Calculated properties

- Cu2(NH3)4SO4 [P-42_1c, no. 114]: r²SCAN+U theoretical density 2.25 g/cm³, energy relative to competing phases 13 meV/atom
- V3RhN [Pm-3m, no. 221]: DFT-r2SCAN theoretical density 7.55 g/cm³, energy relative to competing phases 78 meV/atom, energy of cohesion 5.60 eV/atom, D(EF) 0.66 per eV per atom
- NiS2O6F2 [P-3, no. 147]: r²SCAN+U+rVV10 theoretical density 3.08 g/cm³, energy relative to competing phases -45 meV/atom
- RuRh3Be16Al4 [P3m1, no. 156]: DFT-r2SCAN theoretical density 4.84 g/cm³, energy relative to competing phases 5 meV/atom, energy of cohesion 4.62 eV/atom, D(EF) 0.12 per eV per atom
- Ta3S2 [Aem2, no. 39]: DFT-r2SCAN theoretical density 11.00 g/cm³, energy relative to competing phases -45 meV/atom, energy of cohesion 6.84 eV/atom, D(EF) 0.07 per eV per atom
- MgNb2O4 [R3m, no. 160]: r²SCAN+rVV10 theoretical density 5.95 g/cm³, energy relative to competing phases 267 meV/atom, energy of cohesion 6.35 eV/atom
- Ni3ZnSi2 [P6/mmm]: DFT-r2SCAN theoretical density 6.41 g/cm³, energy relative to competing phases 31 meV/atom, energy of cohesion 4.54 eV/atom, D(EF) 0.48 per eV per atom
- CeFeCoNi3 [P-6m2, no. 187]: DFT-r2SCAN theoretical density 8.63 g/cm³, energy relative to competing phases 154 meV/atom, energy of cohesion 4.69 eV/atom, D(EF) 1.20 per eV per atom
- Lu2CrSbO7 [Imma, no. 74]: r²SCAN+U theoretical density 8.22 g/cm³, energy relative to competing phases 0 meV/atom
- GaO (gallium(II) oxide) [Amm2, no. 38]: DFT-r2SCAN theoretical density 4.20 g/cm³, energy of cohesion 4.52 eV/atom
- In8GeO8 [Fm-3m, no. 225]: DFT-PBEsol theoretical density 6.44 g/cm³, energy relative to competing phases 152 meV/atom, D(EF) 0.48 per eV per atom
- SnBi8Se [I4, no. 79]: r²SCAN+rVV10 theoretical density 9.25 g/cm³, energy relative to competing phases 62 meV/atom, energy of cohesion 2.69 eV/atom, D(EF) 0.04 per eV per atom
- CrZn7 [Fm-3m, no. 225]: DFT-r2SCAN theoretical density 7.48 g/cm³, energy of cohesion 1.73 eV/atom
- Rb3P6N11 [P4_132, no. 213]: DFT-PBEsol theoretical density 3.39 g/cm³, energy relative to competing phases -99 meV/atom
- Sc4Zr5 [P-6m2, no. 187]: DFT-r2SCAN theoretical density 5.04 g/cm³, energy relative to competing phases 34 meV/atom, energy of cohesion 4.93 eV/atom, D(EF) 0.92 per eV per atom
- Ta2Zn3Al14Ge [I4/mmm, no. 139]: DFT-r2SCAN theoretical density 5.33 g/cm³, energy relative to competing phases 69 meV/atom, energy of cohesion 3.80 eV/atom, D(EF) 0.25 per eV per atom